DFT results

compound  space group  case  functional  calculated largest gap near E_F [eV]  calculated energy separation between the highest filled and lowest empty states [eV]
Ga7InSe5S3  P3m1  neutral sulfur vacancy (V_{S}) (site 2 of 3), supercell of 48 atoms  r²SCAN0  2.104  2.104